r2SCAN for the defects, against the other code's G0W0 band edges run on dysprosium orthogallate (DyGaO₃) (Pnma) finished: p-type doping limit above G0W0's valence-band top = 1.60 eV, n-type doping limit below G0W0's conduction-band bottom = 1.33 eV
r2SCAN for the defects, against the other code's G0W0 band edges run on rhombohedral BiAlO₃ (R3c) finished: p-type doping limit above G0W0's valence-band top = 1.26 eV, n-type doping limit below G0W0's conduction-band bottom = 1.20 eV
r2SCAN for the defects, against the other code's G0W0 band edges run on zircon (ZrSiO₄) finished: p-type doping limit above G0W0's valence-band top = 1.53 eV, n-type doping limit below G0W0's conduction-band bottom = 0.54 eV
r2SCAN+rVV10 for the defects, against the other code's G0W0 band edges run on TiGeO₄ (Cmmm) finished: p-type doping limit above G0W0's valence-band top = 1.06 eV, n-type doping limit below G0W0's conduction-band bottom = -0.64 eV
r2SCAN for the defects, against the other code's G0W0 band edges run on Sr₄Ga₆O₁₃ (Iba2) finished: p-type doping limit above G0W0's valence-band top = 1.21 eV
r2SCAN for the defects, against the other code's G0W0 band edges run on monoclinic hafnium oxide finished: p-type doping limit above G0W0's valence-band top = 1.36 eV, n-type doping limit below G0W0's conduction-band bottom = -0.04 eV
r2SCAN for the defects, against the other code's G0W0 band edges run on MgCdGe₂P₄ (I4̄) finished: p-type doping limit above G0W0's valence-band top = 0.65 eV, n-type doping limit below G0W0's conduction-band bottom = 0.16 eV
r2SCAN for the defects, against the other code's G0W0 band edges run on Bi12SnO20 (I23) finished: p-type doping limit above G0W0's valence-band top = 1.82 eV, n-type doping limit below G0W0's conduction-band bottom = 0.81 eV
r2SCAN for the defects, against the other code's G0W0 band edges run on rosiaite (lead metaantimonate) finished: p-type doping limit above G0W0's valence-band top = 0.72 eV, n-type doping limit below G0W0's conduction-band bottom = -0.25 eV
r2SCAN for the defects, against the other code's G0W0 band edges run on Ba₇W₄O₁₉ (C2/m) finished: p-type doping limit above G0W0's valence-band top = 1.68 eV, n-type doping limit below G0W0's conduction-band bottom = 0.21 eV
r2SCAN for the defects, against the other code's G0W0 band edges run on K2NiF4-type barium orthostannate finished: p-type doping limit above G0W0's valence-band top = 1.19 eV, n-type doping limit below G0W0's conduction-band bottom = 0.10 eV